* ordered Mg0.25Hg0.75Se0.5Te0.5 (Pmm2), neutral Te on the Hg site (Te_Hg) (next to 4 Se), relative to the pure elements, supercell of 32 atoms: DFT (PBEsol) formation energy 1.4 eV
* LaIrCoP2 (I-4m2), neutral Ir-on-La antisite, 25-atom cell, from the pure elements: r2SCAN+SOC (remark: doubtful: it includes the strain energy of another functional's geometry) formation energy 4.2 eV